Simulation summary

the aqueous cleavage of the Si-N bond of Si(NH2)3-NH2 (a cluster model of silicon nitride) by NH3, 3 further explicit waters, etchant at 1 mol/L, associative path
functional: ωB97M-V/SMD//B3LYP-D4
remark: this method missed its lab check
ΔE(IM3, adduct) relative to separated reactants: -21.9 kJ/mol
electronic energy ΔE of transition state 4 (Si–N bond rupture) referenced to the free reactants: -11.1 kJ/mol
electronic energy of the post-reaction complex with respect to the separated reactants: -61.2 kJ/mol

H$_3$O⁺-promoted hydrolysis of the Si–O bond in the Ga silicate model cluster SiF$_3$-OGa(OH)$_2$(H$_2$O) in water, explicit solvation by 3 further H2O, 1 mol dm⁻³ etchant, by an associative mechanism
functional: ωB97M-V/SMD//B3LYP-D4
remark: this method missed its lab check; includes the metal's uptake of water; the metal may hold too few waters; forms with a further bridge, which can be much lower, were left out
ΔE(IM3, adduct) relative to separated reactants: -97.4 kJ/mol
electronic energy of the fourth transition state relative to the separated reactants (Si-O breaks and H transfer): -53.5 kJ/mol
electronic energy of the post-reaction complex with respect to the separated reactants: -107.0 kJ/mol